Computed values

DFT (PBEsol) gives the (110) surface of ZrPtIn [F-43m] (11.2 Å film) a specific surface energy of 1.51 J/m2.

vdW-DF3-opt1 gives the (10-10) surface of CdSn3Se4 [R-3m] (6.0 Å film) (remark: doubtful: it includes the strain energy of another functional's geometry) a specific surface energy of 0.48 J/m2.

HSE06 hybrid DFT gives the (100) Rh<sub>2</sub>Pt surface [#139] (8.1 Å thick film) (remark: doubtful: it includes the strain energy of another functional's geometry) a specific surface energy of 2.40 J/m2.

r2SCAN meta-GGA gives the (10-10) surface of Ru2Ir2CuAl3 [R-3m] (6.1 Å film) a specific surface energy of 2.75 J/m2.

HSE06 hybrid DFT predicts that the (010) HfMoSb<sub>4</sub> surface [#8] (3.6 Å thick film) (remark: doubtful: it includes the strain energy of another functional's geometry) has a specific surface energy of 1.03 J/m2.

DFT (PBEsol) gives the (11-20) surface of Ba2CuZn [R3m] (4.5 Å film) a specific surface energy of 0.54 J/m2.

vdW-DF3-opt1 gives the (110) RuIrCuAl surface [#99] (8.1 Å thick film) (remark: doubtful: it includes the strain energy of another functional's geometry) a specific surface energy of 2.28 J/m2.

vdW-DF-cx gives the (110) PdNiCu surface [#107] (3.7 Å thick film) (remark: doubtful: it includes the strain energy of another functional's geometry) a specific surface energy of 2.37 J/m2.

SOGGA predicts that the (110) surface of Pd2NiAu3Sn6 [C2/m] (12.1 Å film) (remark: doubtful: it includes the strain energy of another functional's geometry) has a specific surface energy of 1.08 J/m2.

HSE06 hybrid DFT predicts that the (11-20) Ca<sub>2</sub>SnTe<sub>3</sub> surface [#164] (6.7 Å thick film) has a specific surface energy of 0.60 J/m2.

r²SCAN+rVV10 predicts that the (10-10) Mn<sub>6</sub>Ge<sub>2</sub>P surface [#189] (21.9 Å thick film) (remark: doubtful: it includes the strain energy of another functional's geometry) has a specific surface energy of 1.95 J/m2.

BLYP gives the (001) NbNiAs surface [#62] (3.6 Å thick film) (remark: doubtful: it includes the strain energy of another functional's geometry) a specific surface energy of 0.98 J/m2.

DFT (PBEsol) predicts that the (010) Tl<sub>2</sub>HgSe<sub>2</sub> surface [#55] (17.1 Å thick film) has a specific surface energy of 0.28 J/m2.

HSE06 hybrid DFT predicts that the (100) IrB<sub>2</sub> surface [#59] (7.8 Å thick film) (remark: doubtful: it includes the strain energy of another functional's geometry) has a specific surface energy of 1.98 J/m2.

DFT (PBEsol) gives the (101) TaIr surface [#141] (10.6 Å thick film) a specific surface energy of 3.34 J/m2.

PET-OMat-S (machine-learned potential) gives the (100) TiAl3-type VPd<sub>3</sub> surface (7.6 Å thick film) (remark: not the ground state) a specific surface energy of 1.83 J/m2.